Calculated properties

At the r²SCAN+rVV10//rev-vdW-DF2 level, CCHO* → CCO* + H* on Mo(321) (remark: not checked against measurements) shows a reaction energy (each species adsorbed separately) of -0.11 eV. According to rev-vdW-DF2//r²SCAN+rVV10, the reaction Hf(MeCp)2Me(OMe) → C14H19HfO* + H* (by C-H scission; Hf(MeCp)2Me(OMe) = methoxo(methyl)bis(methylcyclopentadienyl)hafnium) at a full inhibitor layer of trimethoxy(propyl)silane (bound by Si(nPr)(OMe)3 → SiC6H15O3* + ½ H2; 1.9 per nm²), less one molecule per cell, on bare ruthenium(0001) (1.57 nm² surface unit cell) (remark: not checked against measurements; other bonds change too) has a reaction energy (from the separated reactants to the adsorbed products) of -1.48 eV.